Computed values

## single cobalt adatom on Ru(0001) whose surface layer is a quarter Sb
DFT (PBEsol) results
remark: the added element's arrangement is assumed
nearest-neighbor Ru distance at the lowest-energy site: 2.34 angstrom
adatom height at the lowest-energy site, relative to the outermost atom of the clean surface: 1.30 angstrom
atoms-in-molecules (AIM) charge at the lowest-energy site: 0.10 e
adatom local spin magnetic moment, magnitude, by Hirshfeld analysis at the energetically most favorable site: 1.74 μB